Computed values

With r2SCAN, we obtain for Sr3N2 (No. 167) a bulk modulus B of 58 GPa.
With PBEsol, we obtain for Ba2ScTaO6 (Pmm2) (remark: without LO-TO splitting) a highest phonon wavenumber at q = 0 (without LO–TO splitting) of 750 cm-1.